First-principles data

crystal	case	method	remark	result
O interstitial defect in a low-density amorphous InGaZnO$_{4}$ network (5.24 g cm⁻³)	at a site where it rests at charge 0 as a peroxide ion, with O bonded to Ga at 1.93 Å, Zn at 2.25 Å, In at 2.48 Å, and O bonded to Zn at 2.11 Å, In at 2.15 Å, Zn at 2.38 Å	DD-PBE0	a learned potential made the glass; not checked against measurements, and a related check on crystals missed; a single hole may be bound too weakly; one site in one model; a lower form of another sort isn't counted	charge-state transition level (-1/0) under the CBM 1.31 eV; charge-state transition level (-2/-1) under the CBM 2.06 eV; charge-state transition level (-1/0) referenced to the VBM 2.61 eV; charge-state transition level (-2/-1) referenced to the VBM 1.86 eV
Cl_O in amorphous In-Ga oxide (In:Ga = 1:5)	at an O site with original bond lengths of 1.85 and 1.86 Å (Ga–O) and 2.18 Å (In–O)	r2SCAN	a learned potential made the glass; not checked against measurements; one site in one model; includes a lasting rearrangement of the glass	charge-state transition level (-1/+1) under the CBM -0.79 eV